Calculated properties

## TiNb4Mo5 (P4/mmm), (110) surface, 4.5 Å film
DFT (r2SCAN) results
E_vac − E_F: 4.45 eV

## WSi2C3 (#156), neutral vacant carbon site (next to 3 Si and 1 W), simulation box of 24 atoms
DFT-LDA results
density of states N(E) averaged over approximately E_F ± 0.4 eV: 0.375 states/eV per atom

## YS2 (#12), (010) surface plane, film 6.4 angstroms in thickness
DFT (PBEsol) results
electron affinity χ: 3.11 eV

## Co3PtAl4 (#123), cobalt-site nickel (site 3 of 3), sublattice concentration 1/12
DFT (r2SCAN) results
density of states N(E) averaged over approximately E_F ± 0.4 eV: 0.476 states/eV per atom